Simulation summary

Crystal & Case & Method & Remark & Result \\
\hline
a-Ta$_{2}$O$_{5}$ (4.7 OH/nm²) & reaction O-H* + Ru(EtCp)(dmpd) → O-Ru(EtCp)* + Hdmpd (Ru(EtCp)(dmpd) = (2,4-dimethylpentadienyl)(ethylcyclopentadienyl)ruthenium), surface cell area 1.27 nm², p = 10 Pa & transition-state theory on rev-vdW-DF2//r2SCAN+rVV10 & not checked against measurements; one patch of a glass that a learned potential made; the slab has a lower form & log10 of the rate constant of desorption of the gaseous product in s⁻¹ (250 °C) 3.6 \\
clean Cu(111) & reaction [C4H9S]* + Ta(NtBu)(NMe2)3 → NMe2* + [C4H9S]Ta(NtBu)(NMe2)2* (Ta(NtBu)(NMe2)3 = (tert-butylimido)tris(dimethylamido)tantalum) at a full inhibitor layer of butanethiol (bound by BuSH → C4H9S* + ½ H2; 6.1 per nm²), less one molecule per cell,, lateral cell area: 1.48 nm² & r2SCAN+rVV10 & a surface atom is drawn up, over an unknown barrier; an inhibitor lifts off the surface, over an unknown barrier; an unconfirmed saddle; includes a rearrangement of the surface & reacting Ta-S distance at the transition state 2.66 Å; reacting Ta-N distance at the transition state 3.03 Å; reacting N-Cu distance at the transition state 1.81 Å; reacting S-Cu distance at the transition state 2.11 Å \\
bare Ru(10-10) & reaction [C6H6N]* + MoCl5 → Cl* + [C6H6N]MoCl4* at a full inhibitor layer of aniline (bound by aniline → C6H6N* + ½ H2; 3.3 per nm²), 0.92 nm² cell & r2SCAN+rVV10 & not checked against measurements; its electronic state is in doubt; r2SCAN+rVV10's magnetism here may be an artefact; the adsorbed precursor is ionized, so this holds only at about one per cell & activation barrier (from the adsorbed state) 0.68 eV \\
clean W(110) & reaction Ta(NtBu)(NMe2)3 → C10H26N4Ta* + H* (by C-H scission; Ta(NtBu)(NMe2)3 = (tert-butylimido)tris(dimethylamido)tantalum) at a full inhibitor layer of butanethiol (bound by BuSH → C4H9S* + ½ H2; 6.1 per nm²), less one molecule per cell,, surface cell area 1.48 nm², p = 10 Pa & transition-state theory on r2SCAN+rVV10 & not checked against measurements; from a constrained structure, not a true saddle; the reference layer relaxed to a lower form; with estimated vibrations & Arrhenius activation energy of the reaction from the adsorbed state (250 °C) 2.85 eV; log10 of the prefactor of the reaction from the adsorbed state in s⁻¹ (250 °C) 9.1; log10 of the rate constant of the reaction from the adsorbed state in s⁻¹ (250 °C) -18.3; log10 of the reaction probability per collision (250 °C) -32.1 \\